First-principles data

Calculations on tetragonal Ag2SrAs2(100) [P4/nmm] (8.8 Å thick layer) with DFT (PBEsol) yield a density of electronic states g(E) within roughly 0.2 eV on either side of the Fermi level of 0.432 states/eV per atom.